Simulation summary

Calculations on Y3HfAl8 (P3m1, No. 156) with DFT-PBEsol (remark: without LO-TO splitting) yield a highest-frequency Γ mode without LO–TO splitting of 424 1/cm.
With DFT (r2SCAN), we obtain for Ba2SnS3 (C2/c, No. 15) a mean high-frequency relative permittivity of 5.920 and a directionally averaged long-wavelength refractive index of 2.433.